DFT results

Hf1 La1 P2 [R-3m, #166], neutral antisite hafnium on the lanthanum sublattice (Hf(La)), simulation box of 28 atoms | GGA-PBEsol | density of states within about 0.4 eV of the Fermi level: 0.376 states/eV per atom
ordered In0.75Ga0.25Bi [P-43m, #215] | AM05 | density of states within about 0.4 eV of the Fermi level: 0.465 states/eV per atom
Cu8 Ni4 Y1 [C2/m, #12] | r²SCAN | density of states within about 0.4 eV of the Fermi level: 0.588 states/eV per atom
Cu2GeS3 [Cm] | HSE | density of states within about 0.4 eV of the Fermi level: 0.012 states/eV per atom